Computed values

crystal & space group & functional & result \\
\hline
Hf2FePt9 & P4/mmm & DFT-r2SCAN & size of the spin moment per iron atom with spin-orbit interaction included 3.67 μ_B \\
K4Zn2GeSi & Amm2 & r2SCAN shifted to the HSE06 gap & real part of the refractive index for E ∥ a at 589 nm 4.98; refractive index n along [010] at λ = 589 nm 3.14; real part of the refractive index for E ∥ c at 589 nm 4.63 \\